Calculated properties

Q: What does r²SCAN give for a tantalum interstitial (Ta_i) in Si2CN4 in Aea2, no. 41?
A: The QTAIM charge of the Ta atom with the defect in the +4 charge state is 2.33 e, the QTAIM charge of the Ta atom with the defect in the +3 charge state is 2.43 e, the QTAIM charge of the Ta atom with the defect in the +2 charge state is 2.09 e, the QTAIM charge of the Ta atom with the defect in the +1 charge state is 2.19 e, the QTAIM charge of the Ta atom with the defect in the -1 charge state is 2.11 e and the QTAIM charge of the Ta atom with the defect in the -3 charge state is 2.13 e.